Simulation summary

With r²SCAN, we obtain for the 90° Shockley partial on (0001) in CSi (space group P63mc) (4H polytype, Burgers vector 1/3⟨1-100⟩, line along ⟨11-20⟩, glide plane (0001), core structure: glide set, with the double-period reconstruction, dipole array with cores 19 Å apart) (remark: not checked against measurements) a smallest bond angle (at the C core) of 92 degrees, a largest bond angle (at the C core) of 136 degrees, a lowest change in an atom's Voronoi volume from the bulk (at the C core) of -7.0 % and a highest change in an atom's Voronoi volume from the bulk (at the C core) of 7.7 %.

Calculations on AlH2 adsorbed on NiAl(110) exposing both Al and Ni atoms with r²SCAN+rVV10//rev-vdW-DF2 (remark: the same calculation in rev-vdW-DF2 missed its lab check) yield a formation energy (against Al(s) and H2(g)) of -0.82 eV.

Calculations on Li on Zn's site next to Si on Ga's site in InGaZnO4 (space group P2/m) (Ga and Zn ordered in rows, charge +1, spin 1/2, about C1 symmetry) with PBEsol on HSE06 geometries yield a net spin on all the Ga atoms of -0.01 electrons, a net spin on all the In atoms of 0.00 electrons, a net spin on all the Li atoms of 0.00 electrons, a net spin on all the O atoms of 0.98 electrons, a net spin on all the Si atoms of 0.00 electrons and a net spin on all the Zn atoms of 0.04 electrons.

Calculations on a pair made of an In dopant on a Hf site and a H interstitial defect in monoclinic HfO2 (space group P21/c) (charge state 0) with r²SCAN yield a Bader charge of Hf (one atom 3.1 Å from the defect's centre) of 2.63 e, a Bader charge of O (one atom 3.2 Å from the defect's centre) of -1.33 e, a Bader charge of O (one atom 3.3 Å from the defect's centre) of -1.31 e, a Bader charge of O (one atom 3.4 Å from the defect's centre) of -1.33 e, a Bader charge of O (one atom 3.6 Å from the defect's centre) of -1.30 e and a Bader charge of Hf (one atom 4.1 Å from the defect's centre) of 2.65 e.